{"formula": "BaZnGa2In", "sg": "I-4m2", "xc": "DFT (PBEsol)", "E_form [eV/atom]": -0.40}